DFT results

compound  space group  case  functional  total spin magnetic moment of the cell [μ_B]  largest atomic spin magnetic moment [μ_B]
CsKSiH6  F-43m  neutral H interstitial, 72-atom cell  r2SCAN+D3(BJ)-ATM  1  0.046
M'-YTaO4  -  Ir replacing Ta, site fraction 1/4  DFT-r2SCAN  2  0.900